{"formula": "RbBaSb", "sg": "P6_3/mmc, no. 194", "xc": "r2SCAN+rVV10", "calculated least direct gap [eV]": 1.03}
{"formula": "NaAs4O6Cl", "sg": "C2/m", "xc": "HSE06", "calculated least direct gap [eV]": 4.76}